crystal  symmetry  theory  result
cubic niobium cobalt boride (NbCo$_{10}$B$_3$)  No. 225  DFT-r2SCAN  ΔE$_f$ -0.2 eV/atom
orthorhombic intermetallic Sc$_2$Rh$_3$Au$_3$  No. 47  DFT-r2SCAN  n(Sc 3d) per atom summed over filled states 1.8; barycentre of the filled part of the Sc 3d band referenced to the Fermi energy -2.58 eV; n(Rh 4d) per atom summed over filled states 8.5; barycentre of the filled part of the Rh 4d band referenced to the Fermi energy -1.92 eV; n(Au 5d) per atom summed over filled states 9.6; barycentre of the filled part of the Au 5d band referenced to the Fermi energy -4.80 eV
Ta2Nb10RhAu3  Pmmm  DFT-r2SCAN  absorption cross section per particle volume (C$_{abs}$/V) for a small sphere immersed in water, 400 to 700 nm 10 μm²/μm³; absorption cross section per particle volume (C$_{abs}$/V) for a small sphere immersed in water, 700 to 1350 nm 3.1 μm²/μm³
La4AsSeS2  P2/m  r²SCAN+rVV10  mean La Bader volume 22.9 Å^3; mean As Bader volume 34.0 Å^3; mean Se Bader volume 32.6 Å^3; mean S Bader volume 28.8 Å^3
triclinic lanthanum tin sulfide (La$_{12}$Sn$_5$S$_{28}$)  No. 1  r²SCAN+rVV10  shortest Sn–S bond length 2.35 angstrom; shortest La–S bond length 2.80 angstrom
monoclinic barium erbium rhenium nitride (BaErReN$_4$)  No. 11  DFT-r2SCAN  electron effective mass m* 1.70 m_e
triclinic C$_{23}$H$_{32}$N$_4$  No. 1  r²SCAN+rVV10  incompressibility 11 GPa
trigonal palladium tin sulfide (Pd$_2$SnS$_3$)  No. 164  DFT-r2SCAN  n(Pd 4d) per atom summed over filled states 8.9; barycentre of the filled part of the Pd 4d band referenced to the Fermi energy -3.71 eV; n(Sn 5s) per atom summed over filled states 1.7; barycentre of the filled part of the Sn 5s band referenced to the Fermi energy -6.68 eV; n(Sn 5p) per atom summed over filled states 1.9; n(S 3p) per atom summed over filled states 4.5